Computed values

Calculations on monoclinic ordered In0.5Ga0.5N [Cm] with r2SCAN yield a ⟨d_NN⟩ (N site, 4-fold coordination) of 2.059 Å.
With r2SCAN, we obtain for monoclinic In2Al3N4Sb [Cm] a ⟨d_NN⟩ (N site, 4-fold coordination) of 2.047 Å.
Calculations on monoclinic BaHfN2O8 [C2/m] with r2SCAN yield a ⟨d_NN⟩ (N site, 4-fold coordination) of 1.366 Å.
Calculations on monoclinic ordered In0.6Ga0.2Al0.2N [Cm] with r2SCAN yield a ⟨d_NN⟩ (N site, 4-fold coordination) of 2.069 Å.
Calculations on monoclinic Be2Si2N3Sb [C2] with r2SCAN yield a ⟨d_NN⟩ (N site, 4-fold coordination) of 1.888 Å.
Calculations on monoclinic ordered In0.5AlGa0.5NSb [Pm] with r2SCAN yield a ⟨d_NN⟩ (N site, 4-fold coordination) of 2.052 Å.
With r2SCAN, we obtain for monoclinic InGa2NSb2 [Cm] a ⟨d_NN⟩ (N site, 4-fold coordination) of 2.120 Å.
With r2SCAN, we obtain for monoclinic In3GaN3Sb [Pm] a ⟨d_NN⟩ (N site, 4-fold coordination) of 2.190 Å.